{"compound": "Mg3Mn2Co7", "space_group": "R-3m", "method": "DFT-r2SCAN", "shear modulus [GPa]": 59, "Young's modulus [GPa]": 153}
{"compound": "Zr4BN", "space_group": "Cmmm", "system": "spin-orbit: if heavy", "method": "phonons alone in r²SCAN, at 300 K", "phonon-limited resistivity at 300 K in r2SCAN, with any correction for spin-orbit coupling [μΩ cm]": 41.49, "mean free path of electrons at 300 K in r2SCAN, with any correction for spin-orbit coupling [nm]": 3.9}
{"compound": "Mg2NiGe", "space_group": "P21/m", "method": "Meep, on r²SCAN", "contrast of the mask's dense lines [%]": 92.8, "mask's difference in best focus between two pitches [nm]": 13.9}
{"compound": "Cd2SbAs2I", "space_group": "C2/c", "method": "r²SCAN+rVV10", "formation energy [eV per atom]": -0.28}